Formula; Space group; System; Method; Remark; Result
SiO₂(101) (α-cristobalite, OSiMe3: 2.4 nm⁻², OH: 2.4 nm⁻²); -; "F atom (bonded to Hf; one of 4 alike) of intact adsorbed HfF4, adsorption density 0.61 nm⁻²"; r²SCAN ΔSCF on r²SCAN+rVV10 geometries; "not checked against measurements; one of several forms of this termination"; "F 1s XPS chemical shift referenced to the F atom bonded to Hf in the free HfF₄ molecule -2.43 eV; F 1s XPS shift due to initial-state effects, relative to Hf-bound F in HfF₄ vapor -1.28 eV; screening term in ΔEB(F 1s) relative to Hf-bound F in HfF₄(g) -1.15 eV"
unsupported 8-cation-layer (101) slab cleaved from ferroelectric o-ZrO₂ (Pca21); -; polar axis c, with 1 × (O²⁻ added on the positive face and O²⁻ taken off on the negative face) per 37 Å² cell; r²SCAN+rVV10; not checked against measurements; "polar displacement at the film centre normalised to bulk, projected on the bulk polarisation direction 184 %; magnitude of the in-plane cation off-centering relative to the anions at the slab center 0.341 Å; mid-film polar displacement δz (cations relative to anions, z toward the positive face) 0.409 Å"
Si₃N₄; P6₃/m, hexagonal; cleavage along a (101̄0) plane decorated with H interstitials, structure type: β-Si₃N₄, 4.53 H/nm² = 1 per in-plane primitive cell, net cell charge: 0, interlayer distance at cut: 1.24 Å, termination: Si on both sides; r²SCAN+rVV10 on r²SCAN geometries; not checked against measurements; "change in work of separation per H solute atom vs. the undoped crystal, without surface relaxation -2.03 eV; maximum traction under rigid separation (estimated at the r2SCAN peak-traction opening) 51.8 GPa; estimated change in peak cohesive stress (σ_max − σ_max,pure)/σ_max,pure at the r2SCAN peak-traction opening -9.9 %"
gas-phase dissociative electron attachment e⁻ + GeMe2Br → GeMe2⁻ + Br; -; -; PBE0-D3(BJ)//ωB97X-D3(BJ); not checked against measurements; thermochemical onset at 0 K 2.13 eV